With GGA-PBEsol, we obtain for rhombohedral TiSrN2 [R-3m] a single-crystal elastic constant C33 of 408.6 GPa, a single-crystal elastic constant C44 of 123.2 GPa, a Poisson's ratio (Voigt–Reuss–Hill average) of 0.219, a speed of sound (longitudinal, polycrystalline) of 7.828 km/s, a speed of sound (shear waves, polycrystal) of 4.695 km/s and a θD from elastic constants of 666.0 K. Calculations on tetragonal Ru3Si [P4/mmm] with LDA (VWN) yield an electronic density of states near the Fermi level (within about 0.2 eV) of 0.645 states/eV per atom and a Fermi-surface average of vF of 4.635 10⁵ m/s. With HSE, we obtain for Cr2In [I4/mmm] (remark: without LO-TO splitting) a highest Γ-point phonon frequency of 398 cm-1. Calculations on tetragonal GaAgNi2 [I4/mmm] with LDA yield a calculated band gap of 0.00 eV.